Task: estimate the r²SCAN+rVV10 result for a supported Al_4 cluster on 1L SnS$_2$ (1T polytype) (most stable 3D or vertical isomer).
Answer: shortest Al-Al bond length in the cluster 2.59 Å, nearest-neighbour distance to surface S 2.27 Å, sum of the Bader charges of the cluster atoms 4.84 e, total Hirshfeld spin moment of the cluster 0.0 μB and cluster adhesion energy referenced to the unrelaxed gas-phase cluster in its supported shape (positive means bound) 5.46 eV

Q: What does DFT-PBEsol give for Al_3/RuO$_2$(110) (clean surface) (most stable 3D or vertical isomer) (remark: the slab's magnetism may be an artefact)?
A: The shortest Al-Al bond length in the cluster is 2.49 Å, the nearest-neighbour distance to surface O is 1.74 Å, the total Hirshfeld spin moment of the cluster is 0.0 μB and the cluster adhesion energy referenced to the unrelaxed gas-phase cluster in its supported shape (positive means bound) is 8.88 eV.

Task: estimate the r²SCAN+rVV10 result for Al_3/TiC(100) (clean surface) (lowest-energy flat-lying configuration).
Answer: shortest Al-Al bond length in the cluster 2.60 Å, nearest-neighbour distance to surface C 1.99 Å, sum of the Bader charges of the cluster atoms 1.88 e, total Hirshfeld spin moment of the cluster 1.1 μB and cluster adhesion energy referenced to the unrelaxed gas-phase cluster in its supported shape (positive means bound) 6.24 eV